According to HSE, Ga₇AlP₆As₂ (No. 35) has a lattice constant a of 7.806 Å, a lattice constant b of 7.806 Å and a lattice constant c of 11.04 Å. At the r²SCAN level, vanadium on the hafnium site (site 1 of 2) in hafnium tantalum tungsten carbide (HfTa₂WC₄) (No. 160) (V doping level: 25%) shows a lattice constant a of 3.147 Å, a lattice constant c of 61.55 Å, a mean distance from the doped site to its 6 nearest neighbours of 2.152 Å and a change in volume per atom of -1.734 %. At the HSE level, silver bismuth zirconium sulfide (Ag₃Bi₃ZrS₈) (No. 166) shows a lattice constant a of 7.955 Å, a lattice constant c of 19.14 Å, a density of 6.165 g/cm³, a mean distance to the nearest neighbour of 2.696 Å and a mean distance from Ag to its 6 nearest neighbours of 2.793 Å. At the r²SCAN level, cesium thallium titanium chloride (Cs₂TlTiCl₆) (No. 225) shows a lattice constant a of 10.92 Å. At the r²SCAN level, TaNbW6 (Cmmm) shows a lattice constant a of 6.392 Å, a lattice constant b of 9.034 Å and a lattice constant c of 4.522 Å. At the r²SCAN level, S substituting for Se (site 2 of 3) in Ba2GeSe4 (P21/m) (1 in 16) shows a lattice constant a of 7.099 Å, a lattice constant b of 7.136 Å, a lattice constant c of 9.168 Å, a mean distance from the doped site to its nearest neighbour of 2.216 Å and a change in volume per atom of -0.476 %. According to r²SCAN, the Fe_Co defect in lanthanum cobalt palladium antimonide (LaCoPdSb₂) (No. 67) (on 1 of 6 sublattice sites) has a lattice constant a of 6.440 Å, a lattice constant b of 6.458 Å, a lattice constant c of 10.13 Å, a mean distance from the doped site to its 5 nearest neighbours of 2.522 Å and a change in volume per atom of 0.126 %. At the r²SCAN level, the In_Ga defect in intermetallic LaAuGa₂ (No. 166) (on 1 of 16 sublattice sites) shows a lattice constant a of 4.373 Å, a lattice constant c of 16.29 Å, a mean distance from the doped site to its 10 nearest neighbours of 3.069 Å and a change in volume per atom of 1.199 %. At the r²SCAN level, TiNbC (R3m) shows a lattice constant a of 6.138 Å and a lattice constant c of 15.05 Å. According to r²SCAN, W substituting for Mo in Ba2YMoO6 (Fm-3m) (1 in 4) has a lattice constant a of 8.396 Å, a mean distance from the doped site to its 6 nearest neighbours of 1.942 Å and a change in volume per atom of 0.150 %. At the r²SCAN level, MgGaAlS₃Se (No. 8) shows a lattice constant a of 10.48 Å, a lattice constant b of 7.791 Å, a lattice constant c of 7.854 Å, a density of 3.068 g/cm³, a mean distance to the nearest neighbour of 2.294 Å and a β of the conventional cell of 90.78 °. According to r²SCAN, the Sn_Ti defect in zirconium titanium nitride (ZrTi₂N) (No. 65) (on 1 of 18 sublattice sites) has a lattice constant a of 4.668 Å, a lattice constant b of 8.535 Å, a lattice constant c of 3.070 Å, a mean distance from the doped site to its 2 nearest neighbours of 2.435 Å and a change in volume per atom of 0.980 %. At the GGA-PBEsol level, the Ru_Ge defect in dinickel germanide (No. 194) (on 1 of 12 sublattice sites) shows a lattice constant a of 3.987 Å, a lattice constant c of 4.995 Å, a mean distance from the doped site to its 11 nearest neighbours of 2.519 Å and a change in volume per atom of 0.360 %. At the r²SCAN level, lead tin telluride (Pb₄SnTe₅) (No. 139) shows a lattice constant a of 4.599 Å, a lattice constant c of 32.52 Å, a density of 7.654 g/cm³, a mean distance to the nearest neighbour of 3.232 Å and a shortest distance between two atoms of 3.197 Å. At the r²SCAN level, calcium gallium phosphide (Ca₃Ga₂P₄) (No. 15) shows a lattice constant a of 12.62 Å, a lattice constant b of 9.854 Å, a lattice constant c of 6.450 Å and a β of the conventional cell of 91.01 °. At the r²SCAN level, the In_Si defect (site 4 of 4) in ordered Sn₀.₄Ge₀.₂Si₀.₄ (No. 44) (In doping level: 12.5%) shows a lattice constant a of 4.223 Å, a lattice constant b of 4.200 Å, a lattice constant c of 30.37 Å, a mean distance from the doped site to its 4 nearest neighbours of 2.682 Å and a change in volume per atom of 2.824 %. At the r²SCAN level, Ta substituting for Nb in NbRh (P4/mmm) (1 in 16) shows a lattice constant a of 2.856 Å, a lattice constant c of 3.835 Å, a mean distance from the doped site to its 12 nearest neighbours of 2.812 Å and a change in volume per atom of 0.049 %. At the r²SCAN level, the Ge_Al defect in indium gallium aluminum antimonide (InGaAlSb₃) (No. 38) (on 1 of 4 sublattice sites) shows a lattice constant a of 17.03 Å, a lattice constant b of 5.840 Å, a lattice constant c of 6.111 Å, a mean distance from the doped site to its 8 nearest neighbours of 3.139 Å and a change in volume per atom of 0.548 %. At the r²SCAN level, Cu₂HgSiS₂Se₂ (No. 42) shows a lattice constant a of 7.919 Å, a lattice constant b of 7.965 Å and a lattice constant c of 10.57 Å. According to r²SCAN, Hf substituting for Mg in geikielite (MgTiO3) (R-3) (1 in 8) has a lattice constant a of 5.086 Å, a lattice constant c of 13.93 Å, a mean distance from the doped site to its 6 nearest neighbours of 2.073 Å and a change in volume per atom of 1.739 %. At the r²SCAN level, Y substituting for Sr in SrMoF6 (P312) (1 in 6) shows a lattice constant a of 5.386 Å, a lattice constant c of 5.286 Å, a mean distance from the doped site to its 6 nearest neighbours of 2.184 Å and a change in volume per atom of -1.518 %. According to GGA-PBEsol, the In_Zn defect (site 3 of 3) in Zn₃S₂Se (No. 36) (In doping level: 8.33%) has a lattice constant a of 3.909 Å, a lattice constant b of 20.19 Å, a lattice constant c of 6.372 Å, a mean distance from the doped site to its 4 nearest neighbours of 2.613 Å and a change in volume per atom of 3.634 %. According to r²SCAN, the Al_Si defect (5-fold site) in lanthanum iron silicide (LaFeSi₂) (No. 63) (on 1 of 16 sublattice sites) has a lattice constant a of 4.186 Å, a lattice constant b of 17.14 Å, a lattice constant c of 4.055 Å, a mean distance from the doped site to its 5 nearest neighbours of 2.429 Å and a change in volume per atom of 0.834 %. At the r²SCAN level, BaSiO3 (R-3m) shows a lattice constant a of 5.551 Å, a lattice constant c of 19.98 Å, a density of 5.983 g/cm³, a mean distance to the nearest neighbour of 2.009 Å and a mean distance from Si to its 6 nearest neighbours of 1.826 Å. Experiment gives BaSiO3 (orthorhombic, P212121) a density of 4.399 g/cm³ (298 K).